First-principles data

TbYSb<sub>2</sub> (R-3m, No. 166) | r²SCAN+rVV10 (remark: 4f moments left out) | magnetic moment per atom 0.00 μ_B/atom